Simulation summary

We ran HSE06-D3(BJ)//r²SCAN+rVV10 with a CCSD(T) cluster correction on the reaction O-H* + O-Ga(OH)2* → (O)2Ga(OH)* + H2O (condensation; following O-H* + GaMe3 → O-GaMe2* + CH4 and then O-GaMe2* + H2O → O-GaMe(OH)* + CH4 and then O-GaMe(OH)* + H2O → O-Ga(OH)2* + CH4; the grafted Ga is bonded to one O and one OH of the surface) on OH-functionalized amorphous SiO₂ (4.1 groups/nm²) (1.45 nm² cell) (remark: not checked against measurements; one patch of a glass that a learned potential made) and found that its activation energy Ea is 0.51 eV, its reverse activation energy relative to the adsorbed products is 0.87 eV and its overall barrier Eb (biggest climb from any state to a downstream state, up to and including desorption) is 1.05 eV.